lanthanum copper aluminum oxide La₄CuAlO₈ (C2/m), -1.2% biaxial strain in the (010) plane by DFT (PBEsol) -> maximum distance from Al to its first-shell neighbors 1.827 angstrom, ε_zz (z normal to the (010) plane) 1.112 %
ordered AlP₀.₂₅As₀.₇₅ (Pmm2), +2.25% biaxial strain in the (001) plane by r2SCAN meta-GGA -> maximum distance from Al to its first-shell neighbors 2.485 angstrom, ε_zz (z normal to the (001) plane) -2.215 %
TaNbAl6 (C2/m), at 2 GPa by DFT (PBEsol) -> maximum distance from Al to its first-shell neighbors 2.855 angstrom, (V − V_0)/V_0 -1.417 %
CoNiAl₂ intermetallic (Pmm2) by DFT (PBE) -> maximum distance from Al to its first-shell neighbors 2.792 angstrom
indium gallium aluminum antimonide In₄GaAlSb₆ (Cm), +2% uniaxial strain along [100] by DFT (PBEsol) -> maximum distance from Al to its first-shell neighbors 2.723 angstrom, average strain perpendicular to the loading direction -0.652 %
CuAl2O2S2 (Imma), +1% uniaxial strain along [010] by DFT (PBEsol) -> maximum distance from Al to its first-shell neighbors 1.954 angstrom, average strain perpendicular to the loading direction -0.167 %
gallium aluminum oxide GaAlO₃ (Cm), +0.75% biaxial strain in the (001) plane by DFT (PBEsol) -> maximum distance from Al to its first-shell neighbors 2.015 angstrom, ε_zz (z normal to the (001) plane) -0.431 %
PtCu₂Al intermetallic (C2/m), -1% uniaxial strain along [100] by DFT (PBE) -> maximum distance from Al to its first-shell neighbors 2.799 angstrom, average strain perpendicular to the loading direction 0.390 %
RhAl5 (Amm2), +1.5% uniaxial strain along [010] by DFT (PBEsol) -> maximum distance from Al to its first-shell neighbors 3.007 angstrom, average strain perpendicular to the loading direction -0.325 %
Ga6AlSb7 (Imm2), at 1.5 GPa by r2SCAN meta-GGA -> maximum distance from Al to its first-shell neighbors 2.651 angstrom, (V − V_0)/V_0 -2.563 %
Al₂B₂N₃P (Pmm2), at 0.5 GPa by rev-vdW-DF2 -> maximum distance from Al to its first-shell neighbors 1.949 angstrom, (V − V_0)/V_0 -1.506 %
monoclinic AlNbO₄, +1.5% biaxial strain in the (100) plane by DFT (PBE) -> maximum distance from Al to its first-shell neighbors 2.010 angstrom, ε_zz (z normal to the (100) plane) -1.261 %
Ga₃AlB₂N₆ (Amm2) by rev-vdW-DF2 -> maximum distance from Al to its first-shell neighbors 1.791 angstrom
In2Al5 (C2/m), -0.5% biaxial strain in the (100) plane by DFT-LDA -> maximum distance from Al to its first-shell neighbors 3.187 angstrom, ε_zz (z normal to the (100) plane) 0.638 %
η2-AlCu (C2/m), +2% biaxial strain in the (001) plane by r2SCAN meta-GGA -> maximum distance from Al to its first-shell neighbors 3.082 angstrom, ε_zz (z normal to the (001) plane) -1.262 %
Ir₄CoCu₄Al₇ intermetallic (Cmm2) by DFT-LDA -> maximum distance from Al to its first-shell neighbors 3.089 angstrom
Ag₂CuAl₂ intermetallic (Immm), -0.5% biaxial strain in the (001) plane by DFT (PBE) -> maximum distance from Al to its first-shell neighbors 2.966 angstrom, ε_zz (z normal to the (001) plane) 0.354 %
TiRu₃Al₆ intermetallic (Amm2) by r2SCAN meta-GGA -> maximum distance from Al to its first-shell neighbors 3.114 angstrom
Ga₃AlSbPAs₂ (Pm), +0.75% biaxial strain in the (001) plane by DFT (PBEsol) -> maximum distance from Al to its first-shell neighbors 2.495 angstrom, ε_zz (z normal to the (001) plane) -0.414 %
Pt₃Ni₃Al₂ intermetallic (Pmmm) by DFT (PBE) -> maximum distance from Al to its first-shell neighbors 2.769 angstrom
TiTaAl₂ intermetallic (Pmmm), at 3 GPa by DFT (PBEsol) -> maximum distance from Al to its first-shell neighbors 2.829 angstrom, (V − V_0)/V_0 -1.988 %
Al2NAs (Pmn21) by DFT-LDA -> maximum distance from Al to its first-shell neighbors 1.972 angstrom
Sb₂TiAlO₆ (Pmm2), at 5 GPa by DFT (PBEsol) -> maximum distance from Al to its first-shell neighbors 1.901 angstrom, (V − V_0)/V_0 -4.828 %
CuAl₄ intermetallic (Ccce), at 10 GPa by DFT (PBEsol) -> maximum distance from Al to its first-shell neighbors 2.978 angstrom, (V − V_0)/V_0 -9.394 %
aluminum chloride AlCl₃ (C2/m), at 1 GPa by PBE+D3(BJ) -> maximum distance from Al to its first-shell neighbors 2.322 angstrom, (V − V_0)/V_0 -4.596 %
scandium gallium aluminum nitride ScGaAl₂N₄ (Cm), at 7.5 GPa by DFT (PBE) -> maximum distance from Al to its first-shell neighbors 1.949 angstrom, (V − V_0)/V_0 -4.024 %
Y₂Ni₈GaAl intermetallic (Cmmm), -0.5% biaxial strain in the (010) plane by DFT (PBEsol) -> maximum distance from Al to its first-shell neighbors 2.429 angstrom, ε_zz (z normal to the (010) plane) 0.402 %
In₅AlN₃As₃ (Cm), +2.25% uniaxial strain along [010] by DFT (PBE) -> maximum distance from Al to its first-shell neighbors 1.930 angstrom, average strain perpendicular to the loading direction -0.683 %
cesium aluminum gallium sulfide Cs₂AlGaS₄ (C2), +2.4% biaxial strain in the (001) plane by r2SCAN meta-GGA -> maximum distance from Al to its first-shell neighbors 2.261 angstrom, ε_zz (z normal to the (001) plane) -0.854 %
Ga2AlAs3 (Imm2), +2% biaxial strain in the (001) plane by DFT (PBEsol) -> maximum distance from Al to its first-shell neighbors 2.476 angstrom, ε_zz (z normal to the (001) plane) -1.914 %
indium gallium aluminum nitride InGaAl₂N₄ (Cm), +0.8% biaxial strain in the (001) plane by DFT (PBE) -> maximum distance from Al to its first-shell neighbors 1.989 angstrom, ε_zz (z normal to the (001) plane) -0.610 %
GaAl3PSbAs2 (Amm2), +2.4% biaxial strain in the (001) plane by DFT (PBE) -> maximum distance from Al to its first-shell neighbors 2.648 angstrom, ε_zz (z normal to the (001) plane) -2.272 %